When Ti substituting for Zr in ZrPdAs (space group P31m) (1 in 9) is calculated with r2SCAN meta-GGA, the substitutional energy is 0.68 eV.

We ran SCAN on an Au(Hg) center (site 2 of 2) in GeHg2Te4 (space group I-4) (substitution level 1/10) (remark: doubtful: it includes the strain energy of another functional's geometry) and found that its substitutional energy is 0.35 eV.

When Fe substituting for Ge in alpha-GeSe (space group Pnma) (1 in 16) is calculated with HSE06 hybrid DFT (remark: doubtful: it includes the strain energy of another functional's geometry), the substitutional energy is -0.17 eV.

When a Mg(In) center (12-fold site) in FeIn5La (space group P4/mmm) (substitution level 1/20) is calculated with MACE-MPA-0 (machine-learned potential) (remark: not the ground state), the substitutional energy is 0.24 eV.

When Ti substituting for Ge in A15 Nb3Ge (space group Pm-3n) (1 in 8) is calculated with SevenNet-l3i5 (machine-learned potential), the substitutional energy is 1.11 eV.

When a Si(Bi) center (next to 3 S and 3 Te) in Bi3S4Sb3Te5 (space group P1) (substitution level 1/6) is calculated with PET-OMat-S+D3(BJ) (machine-learned potential), the substitutional energy is 0.31 eV.

We ran HSE06 hybrid DFT on a Cu(Au) center in AuCa2Pd3Si4 (space group P-4m2) (substitution level 1/4) and found that its substitutional energy is 0.22 eV.

We ran r2SCAN meta-GGA on a Ta(Ti) center in β-aluminium titanate (space group Cmcm) (substitution level 1/6) and found that its substitutional energy is 1.84 eV.

We ran WC on a Mn(Rh) center in F6InRh (space group R-3) (substitution level 1/4) (remark: doubtful: it includes the strain energy of another functional's geometry) and found that its substitutional energy is -3.29 eV.

When a P(S) center (site 1 of 3) in Ga3In5S3Se5 (space group P3m1) (substitution level 1/9) is calculated with rVV10, the substitutional energy is 1.37 eV.

When Mg substituting for Ag in Ca2Ag (space group I4/mmm) (1 in 9) is calculated with PET-OMat-S (machine-learned potential), the substitutional energy is 0.65 eV.

We ran optB88-vdW on a Sn(Sc) center (site 4 of 4) in AlN6Sc4Y (space group Pm) (substitution level 1/16) (remark: doubtful: it includes the strain energy of another functional's geometry) and found that its substitutional energy is 5.76 eV.

We ran rMS-RPBEl on a Hf(Ta) center (site 2 of 3) in NbTa2W3 (space group C2/m) (substitution level 1/12) (remark: doubtful: it includes the strain energy of another functional's geometry) and found that its substitutional energy is 0.70 eV.

When a H(O) center (4-fold site) in indium pyrosilicate (In2Si2O7) (space group Fd-3m) (substitution level 1/28) is calculated with SevenNet-l3i5 (machine-learned potential), the substitutional energy is 3.94 eV.

When a F(O) center (site 2 of 5) in silicon dioxide (SiO2) (space group Cmc21) (substitution level 1/16) is calculated with DFT-LDA (remark: doubtful: it includes the strain energy of another functional's geometry), the substitutional energy is 3.88 eV.

We ran r²SCAN+rVV10 on a Ni(Co) center (6-fold site) in AlCo4Y (space group P-6m2) (substitution level 1/24) and found that its substitutional energy is -0.04 eV.

When an As(Se) center (next to 3 Pt) in HfPtS2Se2 (space group P3m1) (substitution level 1/8) is calculated with rVV10 (remark: doubtful), the substitutional energy is 0.80 eV.

When a Na(Hf) center in Hf2Ir9Zr (space group P4/mmm) (substitution level 1/4) is calculated with DFT (PBEsol), the substitutional energy is 5.61 eV.

When an Ag(Ir) center in fcc iridium (space group Fm-3m) (substitution level 1/27) is calculated with PET-OMat-S (machine-learned potential), the substitutional energy is 1.63 eV.

We ran PET-OMAD-S (machine-learned potential) on an Al(Si) center in LaPdSi (space group P63/mmc) (substitution level 1/8) and found that its substitutional energy is 0.66 eV.

When a Pb(Hf) center in 1T-hafnium(IV) telluride (substitution level 1/9) is calculated with HSE06+D3(BJ), the substitutional energy is 3.42 eV.

We ran vdW-DF on an In(Zn) center (next to 1 Pd and 9 Zn) in LaPdZn11 (space group P-1) (substitution level 1/22) (remark: doubtful: it includes the strain energy of another functional's geometry) and found that its substitutional energy is 0.60 eV.

We ran PET-OMat-S (machine-learned potential) on a Zn(Ga) center in Cu2Ga2S3Te (space group C2) (substitution level 1/8) and found that its substitutional energy is -0.10 eV.

When a Pd(Nb) center (site 2 of 2) in niobium(IV) selenide (NbSe2) (space group P63/mmc) (substitution level 1/16) is calculated with rev-vdW-DF2 (remark: doubtful: it includes the strain energy of another functional's geometry), the substitutional energy is 2.02 eV.